First-principles data

Within vdW-DF, Hf2NbO8W in Pm (in the unit cell of NbWTi2O8) is found to have an electronic DOS in a window of about ±0.4 eV centered on the Fermi energy of 0.314 states/eV per atom.